Crystal	Space group	Case	Method	Remark	Result	observed
rhombohedral VSrF6	R-3m	biaxially strained by +2% in the (11-20) plane	hybrid DFT (HSE06)	-	largest local spin magnetic moment μ_spin 0.827 μ_B; strain energy per atom -1.343 meV per atom; average in-plane stress (tensile positive) 0.220 GPa	-
monoclinic CoK2F2Br2	C2/m	+2% equibiaxial strain in (001), other strain components zero	hybrid DFT (HSE06)	-	largest local spin magnetic moment μ_spin 2.636 μ_B; average in-plane stress (tensile positive) 1.038 GPa	-
stannite InMn2CuSe4	-	biaxially strained by -2.25% in the (001) plane	AM05	-	largest local spin magnetic moment μ_spin 4.112 μ_B	-
rhombohedral BiOsBa2O6	R-3	under uniaxial strain of -0.75% in the [1-100] direction	DFT (r2SCAN)	not the ground state	largest local spin magnetic moment μ_spin 1.629 μ_B	-
trigonal Mn2ZrO6	P-31m	at 5 gigapascals	r2SCAN+rVV10	not the ground state	largest local spin magnetic moment μ_spin 2.584 μ_B	-
rhombohedral ErCsS2	R-3m	biaxially strained by -1.2% in the (0001) plane	r2SCAN0	-	largest local spin magnetic moment μ_spin 2.956 μ_B	-
orthorhombic CuGeO3	Pmma	-	PBEsol+SOC	not the ground state	largest local spin magnetic moment μ_spin 0.596 μ_B; largest orbital moment magnitude on any atom 0.056 μ_B	-
MnCd3Se4	P-42m	on the lattice of MnHg3Se4	r2SCAN+rVV10	-	largest local spin magnetic moment μ_spin 4.460 μ_B	-
rhombohedral FeKF6	R-3m	-	r2SCAN+SOC	-	largest local spin magnetic moment μ_spin 2.472 μ_B; largest orbital moment magnitude on any atom 0.002 μ_B	-
monoclinic InCrAu2O4	C2/m	-	TM	not the ground state	largest local spin magnetic moment μ_spin 2.806 μ_B	-
orthorhombic CoFe	Amm2	-	AM05	doubtful: the cells may be in different spin or electronic states, so their differences needn't come from the stated change	largest local spin magnetic moment μ_spin 0.001 μ_B	CoFe (CuZn type, Pm-3m): ordered moment = 3 μB (for Fe, ordered state)
Cs2VI3F	Immm	-	HISS	-	largest local spin magnetic moment μ_spin 2.492 μ_B	-
orthorhombic V2CaO5	Pmmn	-	PBEsol+U	-	largest local spin magnetic moment μ_spin 1.028 μ_B	-
TaVCo2Sb2	P-4m2	-	hybrid DFT (HSE06)	-	largest local spin magnetic moment μ_spin 2.403 μ_B	-
tetragonal MnSr2O2Cl2	I4/mmm	under uniaxial strain of -1.6% in the [001] direction	DFT (r2SCAN)	-	largest local spin magnetic moment μ_spin 4.241 μ_B; strain energy per atom 1.185 meV per atom; uniaxial stress (+ tensile, − compressive) -1.343 GPa	-
rhombohedral ZrNiO3	R-3	-	M06-SX	-	largest local spin magnetic moment μ_spin 1.766 μ_B	-